Computed values

Compound & Symmetry & Method & DOS at the Fermi level [per eV per atom] \\
\hline
Ca2Mg2GeSi & P-6m2 & DFT (r2SCAN) & 0.10 \\